Simulation summary

Calculations on the (100) facet of AuBr₄Cl₂CuRb₂ [I4/mmm] (7.4 Å film) with HSE06 hybrid DFT yield a calculated direct band gap of 1.690 eV. With r2SCAN meta-GGA, we obtain for the (10-11) facet of BaBi₂O₆ [P-31m] (3.7 Å film) a calculated direct band gap of 1.706 eV. Experimentally, bulk BaBi2O6 (P-31m) has an optical gap of 1.93 eV (diffuse reflectance).